Computed values

| Compound | Symmetry | System | Method | Remark | Result |
|---|---|---|---|---|---|
| monoclinic HfO2 | P21/c | Al on Hf's site next to Y on Hf's site, charge -1, spin 1/2, about C1 symmetry, nucleus: Hf with 7 O at 2.07 to 2.21 Å, 3.17 Å from the atom with the most spin | HSE06 | this charge is never the stable one | Voronoi atomic spin population ρ -0.005 electrons; d-orbital spin population in the atom's PAW sphere -0.004 electrons |
| 4H-SiC | P63mc | F on C's site next to vanadium (V, which isn't a vacancy) on Si's site, 4H polytype, charge 0, spin 1, on the hexagonal site of Si and the quasi-cubic site of C, about Cs symmetry, nucleus: F with 1 Si at 1.65 Å and 1 V at 1.95 Å, part of the defect, 1.95 Å from the atom with the most spin | HSE06 | - | Voronoi atomic spin population ρ 0.044 electrons; net p-electron spin within the atom's projector augmented-wave sphere 0.008 electrons |